When a neutral Bi vacancy in Ba4BiSe2 [I41/amd] (28-atom cell) is calculated with BEEF-vdW (remark: doubtful: the average over energy may be far from the value at the Fermi level itself, and can even change the other way), the density of states within about 0.4 eV of the Fermi level is 0.822 states/eV per atom. When a titanium substitutional on indium (Ti<sub>In</sub>) in Bi1 In1 O3 [Pnma] (on 1 of 8 sublattice sites) is calculated with DFT (r2SCAN), the net spin moment of the cell is 1 μB and the largest spin moment on one atom is 0.729 μB. When Ca5 Nb1 O6 [C2/m] is calculated with DFT (PBEsol), the formation energy is -2.74 eV/atom. We ran DFT (r2SCAN) on AgAu5In4Sb4 [P-1] and found that its density of states within about 0.4 eV of the Fermi level is 0.367 states/eV per atom. We ran DFT (r2SCAN) on an antimony substitutional on germanium (Sb<sub>Ge</sub>) in Ge1 O6 Sr2 Zr1 [Fm-3m] (on 1 of 4 sublattice sites) and found that its lattice constant a is 8.037 Å, its mean distance from the doped site to its 6 nearest neighbours is 2.029 Å and its change in volume per atom is 4.287 %. When a (0 0 1)-oriented As1 Ca1 Li1 surface [Pnma] (thickness t = 3.9 Å) is calculated with DFT (r2SCAN), the electron affinity is 1.55 eV. When Sn substituting for Ru in Ti4RuAlN2 [P-6m2] (1 in 4) is calculated with DFT (r2SCAN), the density of states within about 0.4 eV of the Fermi level is 0.503 states/eV per atom. We ran DFT (PBEsol) on a film, in (001) orientation, of Hf1 Si1 (around 8 angstroms thick, outermost hafnium swapped out for zirconium) and found that its density of states within about 0.2 eV of the Fermi level is 0.859 states/eV per atom. We ran DFT (PBEsol) on a cobalt substitutional on palladium (Co<sub>Pd</sub>) in Ga4 Pd3 Pt1 [R3] (on 1 of 12 sublattice sites) and found that its density of states within about 0.4 eV of the Fermi level is 0.343 states/eV per atom. We ran r2SCAN+D3(BJ) on a vanadium substitutional on platinum in Pt1 S1 Se1 [R-3m] (on 1 of 8 sublattice sites) (remark: doubtful: the moment doesn't fit the electron count, so bands are partly filled on this k-mesh) and found that its net spin moment of the cell is 1.5 μB and its largest spin moment on one atom is 1.570 μB. When a chlorine substitutional on oxygen (Cl<sub>O</sub>) (site 3 of 3) in O5 Y2 Zr1 [C2/c] (on 1 of 20 sublattice sites) is calculated with hybrid DFT (HSE06), the calculated widest gap near the Fermi level is 4.143 eV, the calculated gap between filled and empty levels is 1.472 eV, the net spin moment of the cell is 1 μB and the largest spin moment on one atom is 0.187 μB. We ran hybrid DFT (HSE06) on a (1 1 0)-oriented Cu2 Pt3 surface [P4/m] (thickness t = 8.6 Å) and found that its density of states within about 0.2 eV of the Fermi level is 0.584 states/eV per atom. When a neutral Te interstitial in AgAlSiTe4 [I-4] (35-atom cell) is calculated with DFT (r2SCAN), the largest shift of a host atom is 1.152 Å. When Hf2 Se3 Te3 V1 [Cm] is calculated with vdW-DF-cx (remark: doubtful: it includes the strain energy of another functional's geometry), the formation energy is -0.88 eV/atom. We ran DFT (PBEsol) on Co6 Ge6 Sc1 [P6/mmm] and found that its calculated band gap is 0.00 eV. When a mercury substitutional on aluminum (Hg<sub>Al</sub>) (site 3 of 3) in Al6 Ru1 [Cmcm] (on 1 of 24 sublattice sites) is calculated with hybrid DFT (HSE06) (remark: doubtful: it includes the strain energy of another functional's geometry), the substitution energy is 0.87 eV.